Computed values

When the gas-phase reaction Hf(CH3O)(MeCp)2(CH3) + B(OH)(OSiH3)2 → Hf(OB(OSiH3)2)(MeCp)2(CH3) + CH3OH (second reactant: a molecular model of boron's hydroxyl; surface modeled: silica) is calculated with ωB97M-V//ωB97X-D3(BJ), the κ$_{Eck}$ at 100 °C for the highest-lying TS is 1, the κ$_{Eck}$ at 200 °C for the highest-lying TS is 1, the κ$_{Eck}$ at 300 °C for the highest-lying TS is 1 and the κ$_{Eck}$ at 400 °C for the highest-lying TS is 1.

We ran HSE06 on r2SCAN geometries on an O atom (bonded to 1 In, 1 Ga and 1 Zn; 3.31 Å from the defect) at an O vacancy (charge +2; the missing O was bonded to 2 In and 1 Ga; nearest metals In at 2.1 Å, In at 2.3 Å, Ga at 2.7 Å, Ga at 3.3 Å and Ga at 3.9 Å) in amorphous InGaZnO4 of low density (4.75 g/cm³) (remark: such values missed their lab check; a learned potential made the glass) and found that its ¹⁷O QCC (C_Q) is 4.76 MHz.

When a Zn atom (neighbours O at 1.93, 1.94, 1.95 and 2.05 Å; nearest metal Zn at 2.86 Å; 5.04 Å from the defect) at an O vacancy (charge +1; the missing O was bonded to 2 Ga and 1 Zn; nearest metals Ga at 1.8 Å, Zn at 2.1 Å, Ga at 2.6 Å, Zn at 3.2 Å and Ga at 3.5 Å) in gallium zinc oxide (amorphous, 1 Ga per 1 Zn) is calculated with LAK on r2SCAN geometries (remark: not checked against measurements; a learned potential made the glass; the isotropic part lacks core polarization; this form is never the stable one in HSE06), the ⁶⁷Zn isotropic hyperfine parameter A$_{iso}$ is 13.2 MHz, the smallest-magnitude principal value of the ⁶⁷Zn hyperfine tensor is 11.6 MHz, the intermediate-magnitude principal value of the ⁶⁷Zn hyperfine tensor is 12.5 MHz and the largest-magnitude principal value of the ⁶⁷Zn hyperfine tensor is 15.4 MHz.

When gaseous Zr(iPr)Cl3 (name: trichloro(isopropyl)zirconium) is calculated with binary-encounter-Bethe (BEB) theory on Hartree-Fock orbitals with an ωB97M-V threshold (remark: not checked against measurements; Hartree-Fock's electronic state may differ from DFT's), the electron-impact TICS at 70 eV is 20.5 Å², the electron-impact TICS at 100 eV is 19.9 Å², the electron-impact TICS at 200 eV is 15.7 Å², the electron-impact TICS at 500 eV is 9.12 Å² and the electron-impact TICS at 1000 eV is 5.50 Å².

When In on Si's site in 3C-SiC [F-43m] (charge -1, no free-carrier scattering, 1e20 defects/cm³) is calculated with PBEsol (partly with r2SCAN force constants) + T-matrix and Boltzmann transport (remark: the same calculation in r2SCAN missed its lab check on dopants that give free carriers; the defect's scattering is probably a little low; from a small supercell, whose images affect the defect strongly), the average defect scattering rate of 2 THz phonons from the force-constant difference alone is 0.030 ns⁻¹, the average defect scattering rate of 3 THz phonons from the force-constant difference alone is 0.18 ns⁻¹, the average defect scattering rate of 4 THz phonons from the force-constant difference alone is 0.86 ns⁻¹, the average defect scattering rate of 6 THz phonons from the force-constant difference alone is 16 ns⁻¹, the average defect scattering rate of 8 THz phonons from the force-constant difference alone is 84 ns⁻¹ and the average defect scattering rate of 12 THz phonons from the force-constant difference alone is 33 ns⁻¹.

We ran LAK on r2SCAN geometries on an O atom (bonded to 1 In and 2 Ga; 3.01 Å from the defect) at an O vacancy (charge 0; the missing O was bonded to 1 In, 1 Ga and 1 Zn; nearest metals Ga at 1.6 Å, Zn at 1.7 Å, In at 2.3 Å, In at 3.0 Å and Zn at 3.1 Å) in non-crystalline In–Ga–Zn oxide with [In]:[Ga]:[Zn] = 4:2:3 (remark: such values missed their lab check; a learned potential made the glass) and found that its ¹⁷O QCC (C_Q) is 4.97 MHz.

When gaseous Te(tBu)⁻ (singlet, anion of: (tert-butyl)tellurium) is calculated with ωB97X-D3(BJ), the zero-point vibrational energy (ZPVE) is 3.292 eV.

When gaseous TiF4(PH3) (name: tetrafluoro(phosphine)titanium) is calculated with PBE0-D3(BJ)//ωB97X-D3(BJ) (remark: not checked against measurements), the vertical ionisation energy (VIE) is 11.20 eV, the adiabatic IP (cation fragments into a weakly bound complex) is 9.56 eV, the EA_v is 0.48 eV, the electron affinity (adiabatic, anion in loosely held pieces) is 1.52 eV and the VDE of the anion (dissociated into weakly bound fragments) is 2.78 eV.

When an O atom (bonded to 1 In and 3 Zn; to 1 In and 4 Zn without the defect; 3.79 Å from the defect) at interstitial H (charge -1; as a hydroxyl; nearest metals In at 2.4 Å, Zn at 2.5 Å, Zn at 2.6 Å, Zn at 2.8 Å and Zn at 2.9 Å) in indium zinc oxide (amorphous, 1 In per 3 Zn) is calculated with LAK on r2SCAN geometries (remark: such values missed their lab check; a learned potential made the glass; it may ionize in a larger cell; metals trap two of the electrons, and in HSE06 such forms are almost never as stable as charge +1; includes a lasting rearrangement of the glass), the ¹⁷O QCC (C_Q) is 1.98 MHz.

When Pd$_2$MgCa$_2$ [Immm, #71] (r2SCAN structure, axes a < b < c) is calculated with r2SCAN + spin-orbit coupling, the specific Sharvin conductance, (111) plane is 0.549 ×10¹⁵ S/m².

When Ge on Si's site next to interstitial O in beta-Si3N4 [P63/m] (charge -1, spin 1/2, about C1 symmetry, nucleus: N with 2 Si at 1.71 to 1.78 Å and 1 Ge at 1.82 Å, 2.17 Å from the atom with the most spin) is calculated with DD-PBE0 on HSE06 geometries (remark: this charge is never the stable one; the sign means little, as η is near 1), the ¹⁴N NQCC is 1.61 MHz.

When S on O's site next to interstitial H in monoclinic HfO2 [P21/c] (charge +1, on the O site with 3 Hf at 2.04 to 2.14 Å, atom: O with 1 H at 0.98 Å, 3 Hf at 2.22 to 2.27 Å, 2 O at 2.53 to 2.66 Å and 1 S at 2.67 Å, 1.0 Å from the defect) is calculated with HSE06 ΔSCF on r2SCAN geometries (remark: such values missed their lab check), the O 1s BE shift referenced to the same crystallographic site in the pristine host is 2.19 eV and the O 1s BE shift referenced to the mean over O sites in the pristine host is 1.93 eV.